Calculated properties

HSE06 gives MgCuAgHfTe<sub>4</sub> in I-4, no. 82 (remark: doubtful: it includes the strain energy of another functional's geometry) an energy of mixing from MgCu2HfTe4 and MgAg2HfTe4 in the I-42m structure of -1.440 meV/atom.